{"formula": "MoIrAl", "case": "(001) film, about 11 Å thick ({10-10} on the underlying hexagonal axes), with Cu for the outermost Al", "xc": "HSE06 hybrid DFT", "density of electronic states g(E) within roughly 0.2 eV on either side of the Fermi level [states/eV per atom]": 0.588}
{"formula": "tetragonal Co₈Ir", "sg": "#139", "case": "(001) face, t_film = 3.5 Å", "xc": "HSEsol", "remark": "doubtful", "density of electronic states g(E) within roughly 0.2 eV on either side of the Fermi level [states/eV per atom]": 0.351, "spin polarisation near the Fermi level [%]": -27.90}
{"formula": "orthorhombic RuY₃Ba", "sg": "#51", "xc": "HISS", "density of electronic states g(E) within roughly 0.2 eV on either side of the Fermi level [states/eV per atom]": 0.742}
{"formula": "BaSrGe3", "sg": "Cmcm", "case": "(100) surface, 9.7 Å film", "xc": "GGA-PBEsol", "density of electronic states g(E) within roughly 0.2 eV on either side of the Fermi level [states/eV per atom]": 0.521}
{"formula": "PtAuAg2", "sg": "C2/m", "case": "(010) surface, 7.1 Å film", "xc": "GGA-PBEsol", "remark": "doubtful", "density of electronic states g(E) within roughly 0.2 eV on either side of the Fermi level [states/eV per atom]": 0.358}
{"formula": "monoclinic InZnMg₃", "sg": "#12", "case": "(100) face, t_film = 10.0 Å", "xc": "SCAN+rVV10", "density of electronic states g(E) within roughly 0.2 eV on either side of the Fermi level [states/eV per atom]": 0.359}
{"formula": "hexagonal Sn₅Mg", "sg": "#189", "case": "(10-10) face, t_film = 9.8 Å", "xc": "r2SCAN meta-GGA", "density of electronic states g(E) within roughly 0.2 eV on either side of the Fermi level [states/eV per atom]": 0.417}
{"formula": "MgHf5Ir6", "sg": "Immm", "case": "(001) surface, 19.6 Å film", "xc": "GGA-PBEsol", "density of electronic states g(E) within roughly 0.2 eV on either side of the Fermi level [states/eV per atom]": 0.618}